Computed values

CuTi2TaS6 (R-3) was studied in r²SCAN+rVV10, where its ΔE_f equals -1.28 eV atom⁻¹. Within optB86b-vdW, NaAs₄O₆Cl (P6/mmm, No. 191) is found to have a ΔE_f of -1.37 eV atom⁻¹.